First-principles data

crystal, space group, case, functional, strain energy [meV atom⁻¹], mean in-plane stress σ_∥ (positive = tensile) [GPa]
tetragonal ordered Hg₀.₈Zn₀.₂Te, "I4̄m2, tetragonal", biaxially strained by +1.5% in the (110) plane, AM05, 1.890, 0.606